Calculated properties

formula & symmetry & case & theory & remark & result & measured \\
\hline
ordered W0.8Mo0.2 & C2/m & - & DFT-PBEsol & - & room-temperature resistivity 5 μΩ·cm & - \\
BaSc2Zn2 & Cmmm & - & DFT-r2SCAN & - & atomic volume 27 Å^3/atom & - \\
TaW2MoP4 & P3m1 & - & mBEEF & - & D(E) averaged from about 0.2 eV below to about 0.2 eV above EF 0.413 states/eV per atom & - \\
MnRh2Sb & Fm-3m & in the unit cell of MnCo2Sb & DFT-PBEsol & - & net magnetic moment μ 1.1 μB/atom & - \\
Nb4B2SnTe & P-6m2 & uniaxially strained by +1.2% along [11-20] & DFT-PBEsol & - & D(E) averaged from about 0.2 eV below to about 0.2 eV above EF 0.406 states/eV per atom; E_strained − E_unstrained 1.077 meV per atom; uniaxial stress (+ tensile, − compressive) 1.976 GPa & - \\
Ba4Pb2BiAsSb2 & Pm & - & DFT-HSE06 & - & electron effective mass 0.22 m₀ & - \\
Ta4CN3 & P2/m & - & DFT-r2SCAN & - & λ 0.413; mean free path of electrons at 300 K 6.312 nm & - \\
wurtzite AlSb & - & - & DFT-r2SCAN & - & cell parameter a 4.354 Å; c-axis lattice parameter 7.178 Å; D_calc 4.191 g/cm3; avg. NN distance rNN 2.672 Å & AlSb (F-43m): density = 4.26 g/cm³ (300 K) \\
Li2CdIn & F-43m & on the lattice of Li2IrIn & AM05 & - & D(E) averaged from about 0.2 eV below to about 0.2 eV above EF 0.210 states/eV per atom; average electron speed at the Fermi level 12.20 10⁵ m/s & - \\
Y2SSe2 & Immm & - & DFT-PBEsol & - & static k value 17 & - \\
ordered GaSb0.875P0.125 & F-43m & - & DFT-HSE06 & doubtful: it includes the strain energy of another functional's geometry & enthalpy of mixing ΔH_mix from the F-43m end members GaP and GaSb 34.74 meV per atom & - \\
WSiGe & P3_212 & - & DFT-PBEsol & - & K0 211 GPa & - \\